We ran optPBE-vdW on RbNaZnS$_2$ in #15 and found that its formation energy is -1.17 eV per atom. When Ru$_2$Ir in #187 is calculated with optB88-vdW, the formation energy is -0.03 eV per atom. We ran PBEsol on KDyTe2 in R-3m, No. 166 and found that its formation energy is -1.35 eV per atom. When TiV$_5$Sb$_2$ in #115 is calculated with PBEsol, the formation energy is -0.27 eV per atom. When CuAgCdSnS$_4$ in #82 is calculated with PBEsol, the formation energy is -0.41 eV per atom. We ran HSE06 on La3Ag in P4/mmm (remark: doubtful: it includes the strain energy of another functional's geometry) and found that its formation energy is -0.11 eV per atom. When CaMgSi$_2$Ge in #6 is calculated with r²SCAN+D3(BJ), the formation energy is -0.15 eV per atom. When Ag$_2$CdZrO$_4$ in #82 is calculated with MACE-MPA-0 (machine-learned potential), the formation energy is -1.50 eV per atom. When Tl$_3$BiSe$_4$ in #139 is calculated with HSE06, the formation energy is -0.29 eV per atom. We ran r2SCAN on Cs$_2$AuCl in #166 and found that its formation energy is -1.27 eV per atom. When CaPdAg$_4$ in #216 is calculated with r2SCAN, the formation energy is -0.19 eV per atom. When Hf$_3$Mn$_2$In in #65 is calculated with PBEsol, the formation energy is -0.09 eV per atom. When CdAl4As4Te in R3m is calculated with r2SCAN, the formation energy is -0.55 eV per atom. When ordered RbInSi$_{0.5}$Ge$_{1.5}$O$_6$ in #1 is calculated with r2SCAN, the formation energy is -2.05 eV per atom. We ran WC on ScFeGa5 in P4/mmm and found that its formation energy is -0.44 eV per atom. We ran PBEsol on Ru4Al7In5 in Cm and found that its formation energy is -0.29 eV per atom.